When the (10-10) facet of Fe-Co-Ni compound FeCoNi2 (space group P-3m1) (t_film = 8.5 Å) is calculated with HSE06, the WF is 4.34 eV. When Sn2Cd2PbSeTe4 (space group Cmmm) is calculated with PET-OMAD-S (machine-learned potential), the atomic volume is 29.0 Å³ per atom.